| Crystal | Case | Method | Remark | Result |
|---|---|---|---|---|
| amorphous In-Ga-Zn oxide (In:Ga:Zn = 2:1:1) | O atom (neighbours Ga at 1.92 Å (which has 3 O), In at 2.15 Å (5 O), In at 2.23 Å (6 O), In at 2.39 Å (6 O); 3.2 Å from the defect) at an O vacancy (charge 0; the missing O was bonded to 1 In, 1 Ga and 1 Zn; nearest metals Ga at 1.5 Å, In at 1.9 Å, Zn at 2.5 Å, Ga at 3.4 Å and Zn at 3.5 Å), 1 eV broadening, energy scale calibrated to ZnO's measured peak | LAK with a full core hole on r2SCAN geometries | such values missed their lab check; a learned potential made the glass | O K-edge absorption threshold (taken at a cross-section of 0.25 Mb) 531.45 eV; intensity-weighted mean energy of the O K-edge absorption (528–548 eV) 538.44 eV; photon energy of the 1st of 3 absorption maxima at the oxygen K edge 533.7 eV; O K-edge XAS peak position (peak 2 of 3) 537.9 eV; energy of the 3rd of 3 peaks in the O K-edge XAS spectrum 545.9 eV |
| individual Zr atom on the (0001) surface of Hf | - | GGA-PBEsol | - | distance to the closest Hf atom at the transition state for the easiest surface hop 2.65 Å; saddle-point height over the outermost atom of the clean surface, lowest-energy hopping path 2.14 Å; absolute value of the Hirshfeld-projected spin moment on the adatom, easiest-hop TS 0.28 Bohr magnetons |
| (Si2O)≡Si• + S near the interface of HfO2/SiO2 on Si(001) | 0.6 Å deep in Si, interface 1, top SiO2/Si(001) interface | r²SCAN | one site in one model; the site was built around H, so may be tight; a lower structure may be missing; the passivant also bonds to other atoms; its rebonding leaves an atom further out short of a bond; not checked against measurements | S binding energy at fixed charge state q = 0 (free-atom reference, positive = bound) 3.73 eV; S detachment energy to a free atom (electron chemical potential at the Si valence band top, positive if bound) 3.61 eV |
| hydroxylated monoclinic HfO2(-111) surface bearing 2.3 terminal OH and 2.3 bridging OH per nm² | reaction O-H* + ZrBr4 → O-ZrBr3* + HBr (first ligand exchange), periodic cell with a 1.31 nm² cross section | RPBE//r2SCAN+rVV10 | not checked against measurements; includes a rearrangement of the surface; other bonds change too | reactant adsorption energy (negative if bound) -0.38 eV |
| clean Ge(001)-(2×1) | reaction GeH3C4H9(g) → GeH2C4H9* + H* (dissociative adsorption) at the two atoms of one dimer (bare Ge and bare Ge), 2.56 nm² slab cell | HSE06-D3(BJ)//r2SCAN+rVV10 | not checked against measurements | adsorption energy before reaction (negative if bound) -0.89 eV; reaction energy ΔE, separated reactants → product -2.11 eV |
| α-cristobalite SiO2(101) with 4.9 single silanols per nm² | reaction O-Sn(tBu)(NMe2)2* + NH3 → O-Sn(tBu)(NH2)(NMe2)* + HNMe2 (co-reactant's ligand exchange; following O-H* + Sn(tBu)(NMe2)3 → O-Sn(tBu)(NMe2)2* + HNMe2; the grafted Sn is bonded to one O of the surface), 1.63 nm² cell | HSE06-D3(BJ)//r2SCAN+rVV10 | - | slab LUMO energy relative to vacuum after the reaction step (any gaseous product removed) -1.32 eV |
| amorphous multicomponent oxide with In, Ga and Zn cations in a mole ratio of 4:2:3 | O atom (neighbours Ga at 1.89 Å (which has 4 O), Zn at 1.97 Å (4 O), In at 2.13 Å (5 O), In at 2.21 Å (5 O); 2.91 Å from the defect) at an O vacancy (charge +2; the missing O was bonded to 1 In, 1 Ga and 2 Zn; nearest metals Zn at 2.1 Å, In at 2.5 Å, Ga at 2.6 Å, Zn at 2.7 Å and Zn at 3.5 Å), broadening of 1 eV, energy axis shifted so the ZnO peak matches experiment | LAK with a full core hole on r2SCAN geometries | such values missed their lab check; a learned potential made the glass; includes a lasting rearrangement of the glass | O K-edge absorption threshold (taken at a cross-section of 0.25 Mb) 532.62 eV; intensity-weighted mean energy of the O K-edge absorption (528–548 eV) 538.43 eV; oxygen K-shell absorption peak energy Ep (only peak) 535.2 eV |
| exchange reaction SiBr2(CH3)2(g) + Al(CH3)3(g) → SiBr(CH3)3(g) + Al(CH3)2Br(g) | - | r2SCAN-D4//ωB97X-D3(BJ) | not checked against measurements | enthalpy of reaction at 298 K -80.9 kJ mol⁻¹ |
| interstitial H near the interface of HfO2 on GaAs(110) | 1.7 Å into the amorphous HfO2 from interface 2, the lower (110) face of GaAs against HfO2, bonded to 1 O at charge +1, bonded to 1 Ga + 1 Hf at charge -1 | HSE | one site in one model; shallow levels aren't counted; its depth differs with its charge | charge state with minimum formation energy at the GaAs VBM 1 e; most stable defect charge when the Fermi energy is at the bottom of the GaAs conduction band -1 e |
| outward diffusion of H at the Al-terminated Al3Ti(110) surface | 1.4 H atoms/nm², from its most stable site 2.15 to 5 Å deep to that up to 2.15 Å deep, no tunneling | RPBE + harmonic transition-state theory on rescaled rev-vdW-DF2 geometries and vibrations | not checked against measurements | log₁₀[k(200 °C)/s⁻¹] 10.7; log₁₀[k(300 °C)/s⁻¹] 11.1; log₁₀[k(400 °C)/s⁻¹] 11.4 |
| fluorine interstitial defect in amorphous In-Ga-Zn oxide of metal composition In:Ga:Zn = 1:4:1 | average over sites | HSE06 (relaxed in HSE06) + transition-state theory with r2SCAN prefactors | a learned potential made the glass; not checked against measurements; a lower hop is often missed; one hop doesn't show how mobile it is | lg of the lowest-barrier F migration-hop rate in s⁻¹, charge -1, at 100 °C -2.0; lg of the lowest-barrier F migration-hop rate in s⁻¹, charge -1, at 250 °C 2.3; lg of the lowest-barrier F migration-hop rate in s⁻¹, charge -1, at 400 °C 4.7 |
| aqueous HF-assisted peracetic acid oxidation of the Ge-H bond of GeH2(SiH3)-H, a cluster model for SiGe | 3 additional explicit water molecules, 1 M preassociated etchant, single-step oxidation | PBE0-D3(BJ)/SMD//B3LYP-D4 | this method missed its lab check; B3LYP-D4 and ωB97M-V disagree, so the saddle may be misplaced; ωB97M-V's barriers for Ge and SiGe are far above those from measured etch rates | Gibbs free energy barrier at 25 °C (largest rise from the reactants or any preceding minimum) 100.0 kJ mol⁻¹; base-10 logarithm of the per-bond Eyring rate in s⁻¹ at 25 °C and a pre-associated etchant concentration of 1 mol L⁻¹ -4.7 |